Relaxed structures from a DFT study of interstitial Ta in Mg3CdTe4 (P-43m)

They can include metastable forms and reference structures, such as a clean host or a free molecule. Learned potentials proposed many of the starting structures, and made any amorphous part.

A periodic cell (Cd6Mg18TaTe24, charge +1, net moment 4 μB), relaxed in DD-RSH-CAM:
49
Lattice="6.4584 -6.4584 6.4584 6.4584 -6.4584 -6.4584 6.4584 12.9167 0" pbc="T T T"
Te 8.324 -4.836 -4.932
Te 11.349 4.884 -4.829
Te 8.221 1.637 -4.714
Mg 6.56 -3.36 -3.253
Mg 9.84 -0.091 -3.272
Mg 12.952 3.252 -3.241
Mg 9.739 6.505 -3.246
Mg 9.811 -6.309 -2.961
Mg 12.785 -3.373 -2.964
Te 8.285 -1.808 -1.727
Te 11.307 1.625 -1.661
Te 4.791 1.665 -1.736
Te 8.137 4.835 -1.696
Te 8.124 -8.067 -1.627
Te 4.863 -4.81 -1.607
Te 14.532 -1.682 -1.62
Te 17.708 1.637 -1.646
Te 11.257 -4.798 -1.175
Cd 6.599 -0.175 -0.362
Mg 3.079 3.403 -0.302
Mg 9.631 3.195 -0.055
Mg 3.21 -3.201 -0.021
Mg 16.182 -3.188 0.045
Cd 12.938 0.009 -0.002
Mg 16.142 3.226 0.01
Cd 6.508 6.419 -0.045
Cd 12.873 6.391 0.029
Cd 12.959 -6.479 0.282
Mg 9.625 -3.188 0.309
Ta 4.863 1.59 1.298
Te 4.875 4.595 1.53
Te 4.754 -1.414 1.56
Te 14.558 1.641 1.642
Te 7.863 1.662 1.551
Te 11.215 4.743 1.631
Te 8.104 8.083 1.622
Te 11.304 -8.21 1.737
Te 7.942 -4.828 1.737
Te 11.256 -1.497 1.736
Mg 9.64 -6.496 3.182
Mg 12.943 -3.175 3.182
Mg 6.301 -3.141 3.201
Mg 9.579 0.136 3.219
Mg 12.871 3.176 3.222
Mg 9.663 6.416 3.227
Te 7.899 -1.465 4.729
Te 14.54 4.78 4.768
Te 11.245 1.622 4.866
Cd 6.519 -6.454 6.384

A periodic cell (Cd6Mg18TaTe24, charge -1, net moment 2 μB), relaxed in DD-RSH-CAM:
49
Lattice="6.4584 -6.4584 6.4584 6.4584 -6.4584 -6.4584 6.4584 12.9167 0" pbc="T T T"
Te 11.33 4.792 -4.873
Te 8.136 1.69 -4.838
Te 7.897 -4.744 -4.726
Ta 10.19 -3.516 -3.551
Mg 9.751 -6.565 -3.378
Mg 9.713 6.41 -3.297
Mg 6.231 -3.175 -3.181
Mg 9.709 0.038 -3.246
Mg 12.906 3.19 -3.245
Te 8.299 -1.888 -1.899
Te 4.967 1.454 -1.752
Te 14.623 -1.685 -1.668
Te 8.183 4.727 -1.699
Te 14.55 4.795 -1.715
Te 11.335 1.595 -1.639
Te 11.201 8.022 -1.615
Te 11.109 -5.083 -1.397
Cd 6.528 -6.457 -0.051
Cd 0.087 -0.063 -0.062
Mg 3.329 3.009 -0.132
Mg 16.143 3.229 -0.064
Cd 6.687 6.439 -0.061
Cd 13.148 -6.548 -0.003
Mg 16.224 -3.276 -0.05
Mg 9.694 -3.236 0.046
Cd 12.981 -0.067 -0.042
Mg 9.752 3.171 0.016
Mg 9.685 9.674 0.011
Cd 5.344 1.217 1.219
Te 4.612 5.077 1.314
Te 11.254 -8.063 1.533
Te 4.909 -1.716 1.511
Te 8.045 -4.803 1.647
Te 11.322 -1.636 1.62
Te 8.259 1.588 1.639
Te 14.589 1.614 1.594
Te 11.343 4.82 1.594
Te 8.154 8.079 1.678
Mg 9.699 -6.431 3.144
Mg 12.886 -3.26 3.206
Mg 6.392 -3.232 3.22
Mg 6.499 3.194 3.169
Mg 12.936 3.197 3.18
Mg 9.757 6.412 3.225
Mg 9.747 -0.032 3.251
Te 8.151 -8.136 4.747
Te 8.161 -1.76 4.763
Te 11.392 1.591 4.817
Te 11.299 8.05 4.837

A periodic cell (Cd6Mg18TaTe24, charge -1, net moment 4 μB), relaxed in DD-RSH-CAM:
49
Lattice="6.4584 -6.4584 6.4584 6.4584 -6.4584 -6.4584 6.4584 12.9167 0" pbc="T T T"
Te 7.923 -4.942 -4.87
Te 11.285 4.732 -4.865
Te 8.108 1.604 -4.822
Ta 10.083 -3.468 -3.569
Mg 9.765 -6.502 -3.292
Mg 9.743 6.427 -3.296
Mg 6.453 -3.291 -3.239
Mg 9.718 -0.046 -3.244
Mg 12.947 3.188 -3.249
Te 8.24 -1.818 -1.783
Te 8.117 -8.115 -1.682
Te 4.902 1.54 -1.718
Te 11.323 1.606 -1.66
Te 8.191 4.737 -1.734
Te 14.605 -1.663 -1.647
Te 11.26 8.049 -1.645
Te 11.328 -4.924 -1.433
Cd 6.7 6.512 -0.181
Mg 3.28 3.117 -0.067
Cd 6.504 -6.464 -0.045
Mg 9.713 -3.253 0.026
Mg 16.15 -3.322 -0.032
Mg 3.289 -3.206 -0.002
Cd 12.938 -0.05 -0.035
Mg 9.735 3.175 -0.005
Mg 16.148 3.208 -0.045
Cd 13.055 -6.658 0.09
Cd 5.32 1.237 1.207
Te 4.846 5.07 1.435
Te 11.257 -8.17 1.64
Te 8.085 -4.844 1.635
Te 4.906 -1.676 1.57
Te 11.301 -1.628 1.635
Te 8.207 1.635 1.642
Te 14.585 1.597 1.595
Te 11.321 4.814 1.588
Te 8.164 8.097 1.615
Mg 9.713 -6.447 3.197
Mg 12.886 -3.273 3.193
Mg 6.449 -3.233 3.191
Mg 9.705 -0.008 3.23
Mg 6.496 3.239 3.187
Mg 12.94 3.202 3.155
Mg 9.712 6.412 3.19
Te 8.142 -1.714 4.782
Te 11.348 1.625 4.78
Te 14.594 4.76 4.75
Te 11.27 8.07 4.774
Cd 12.841 6.305 6.306

A periodic cell (Cd6Mg18TaTe24, net moment 3 μB), relaxed in DD-RSH-CAM:
49
Lattice="6.4584 -6.4584 6.4584 6.4584 -6.4584 -6.4584 6.4584 12.9167 0" pbc="T T T"
Te 11.315 4.796 -4.854
Te 7.817 -4.953 -4.719
Te 11.385 -1.37 -4.712
Ta 10.024 -3.586 -3.722
Mg 9.807 -6.594 -3.35
Mg 9.711 6.428 -3.28
Mg 6.277 -3.225 -3.199
Mg 9.672 0.185 -3.191
Mg 12.951 3.227 -3.25
Te 8.364 -1.911 -1.951
Te 4.995 1.462 -1.79
Te 8.155 -8.11 -1.686
Te 1.723 -1.719 -1.704
Te 14.582 -1.672 -1.671
Te 8.161 4.736 -1.706
Te 11.322 1.71 -1.603
Te 11.217 8.039 -1.609
Te 11.242 -4.765 -1.477
Cd 6.597 6.461 -0.174
Cd 6.511 -6.478 -0.071
Cd 12.935 -0.031 -0.07
Mg 3.42 3.022 -0.111
Cd 13.045 -6.597 -0.05
Mg 16.184 -3.23 -0.032
Mg 16.136 3.181 -0.036
Mg 9.724 3.245 0.055
Mg 9.693 9.648 0.051
Mg 9.649 -3.178 0.155
Cd 5.326 1.137 1.146
Te 11.258 -8.104 1.541
Te 14.547 -4.806 1.542
Te 8.065 -4.861 1.65
Te 4.953 -1.753 1.552
Te 8.203 1.544 1.575
Te 14.569 1.59 1.599
Te 11.342 4.839 1.624
Te 8.086 8.048 1.632
Te 11.318 -1.582 1.652
Mg 6.592 3.143 3.14
Mg 9.718 -6.467 3.169
Mg 6.475 -3.265 3.25
Mg 12.911 -3.256 3.163
Mg 12.948 3.195 3.174
Mg 9.704 6.426 3.197
Mg 9.711 -0.005 3.257
Te 8.216 -1.758 4.819
Te 11.32 1.641 4.801
Te 11.276 8.059 4.798
Cd 12.899 6.302 6.27

A periodic cell (Cd6Mg18TaTe24, charge -1, net moment 4 μB), relaxed in HSE06 with forces of up to 0.11 eV/Å left:
49
Lattice="6.4584 -6.4584 6.4584 6.4584 -6.4584 -6.4584 6.4584 12.9167 0" pbc="T T T"
Te 7.92 -4.947 -4.877
Te 11.289 4.737 -4.872
Te 8.102 1.601 -4.827
Ta 10.083 -3.468 -3.569
Mg 9.765 -6.502 -3.29
Mg 9.743 6.426 -3.295
Mg 6.455 -3.29 -3.239
Mg 9.718 -0.046 -3.246
Mg 12.945 3.187 -3.25
Te 8.238 -1.812 -1.779
Te 8.111 -8.113 -1.679
Te 4.907 1.537 -1.712
Te 11.326 1.599 -1.656
Te 8.185 4.741 -1.728
Te 14.6 -1.66 -1.64
Te 11.265 8.047 -1.642
Te 11.334 -4.926 -1.427
Cd 6.7 6.513 -0.179
Mg 3.281 3.118 -0.067
Cd 6.504 -6.464 -0.046
Mg 9.713 -3.252 0.025
Mg 16.15 -3.323 -0.033
Mg 3.289 -3.206 -0.003
Cd 12.938 -0.049 -0.034
Mg 9.734 3.174 -0.005
Mg 16.148 3.208 -0.045
Cd 13.054 -6.658 0.091
Cd 5.32 1.237 1.208
Te 4.853 5.073 1.431
Te 11.26 -8.165 1.637
Te 8.081 -4.849 1.629
Te 4.909 -1.672 1.567
Te 11.308 -1.625 1.631
Te 8.201 1.631 1.638
Te 14.582 1.593 1.592
Te 11.325 4.819 1.581
Te 8.162 8.092 1.612
Mg 9.713 -6.447 3.198
Mg 12.886 -3.273 3.194
Mg 6.452 -3.232 3.191
Mg 9.705 -0.009 3.227
Mg 6.497 3.239 3.188
Mg 12.938 3.201 3.155
Mg 9.712 6.411 3.191
Te 8.139 -1.707 4.786
Te 11.35 1.619 4.784
Te 14.589 4.761 4.754
Te 11.275 8.068 4.777
Cd 12.841 6.305 6.305

A periodic cell (Cd6Mg18TaTe24, charge -1), relaxed in r2SCAN+rVV10 with forces of up to 0.20 eV/Å left:
49
Lattice="6.4584 -6.4584 6.4584 6.4584 -6.4584 -6.4584 6.4584 12.9167 0" pbc="T T T"
Te 11.302 4.793 -4.867
Te 11.225 -1.34 -4.757
Te 7.779 -4.78 -4.749
Ta 10.092 -3.653 -3.659
Mg 9.882 -6.543 -3.433
Mg 12.957 3.245 -3.262
Mg 9.693 6.418 -3.295
Mg 6.224 -3.156 -3.161
Mg 9.614 0.226 -3.161
Te 8.345 -1.893 -1.912
Te 8.189 -8.066 -1.75
Te 5.015 1.432 -1.8
Te 1.731 -1.729 -1.699
Te 14.541 -1.724 -1.746
Te 8.167 4.724 -1.7
Te 11.354 1.711 -1.61
Te 11.207 8.008 -1.614
Te 11.243 -4.778 -1.356
Cd 13.046 -6.593 -0.074
Cd 6.548 -6.474 -0.097
Mg 16.174 -3.228 -0.067
Cd 12.953 -0.07 -0.106
Mg 3.438 3.001 -0.084
Mg 16.128 3.198 -0.066
Cd 6.57 6.361 -0.085
Cd 6.547 12.795 -0.092
Mg 9.765 3.246 0.056
Mg 9.694 9.617 0.054
Mg 9.628 -3.157 0.187
Cd 5.304 1.16 1.172
Te 11.225 -8.077 1.529
Te 14.532 -4.776 1.531
Te 5.005 -1.806 1.489
Te 8.267 1.499 1.513
Te 14.558 1.592 1.573
Te 11.372 4.863 1.625
Te 8.081 8.035 1.645
Te 8.035 -4.855 1.669
Te 11.328 -1.557 1.66
Mg 6.527 3.056 3.044
Mg 9.702 -6.457 3.167
Mg 12.9 -3.253 3.163
Mg 12.946 3.187 3.184
Mg 9.709 6.424 3.215
Mg 6.443 -3.271 3.281
Mg 9.727 0.016 3.277
Te 8.233 -1.773 4.82
Te 11.362 1.623 4.84
Te 11.287 8.02 4.844
